DFT results

Within r²SCAN, Nb4CoAs (P4/mcc) is found to have a magnitude of CQ(Co) of 51.0 MHz, a highest nuclear quadrupole resonance frequency of cobalt of 10.9 MHz, a Vzz(As) of 17.4 ×10²¹ V/m², a η of the EFG at As of 0.00, a magnitude of CQ(As) of 131 MHz and a highest nuclear quadrupole resonance frequency of arsenic of 65.3 MHz.